Computed values

crystal & space group & method & calculated smallest valence-to-conduction band separation at the same k-point [eV] \\
\hline
Ta3SiO6 & R-3m & hybrid DFT (HSE06) & 1.48 \\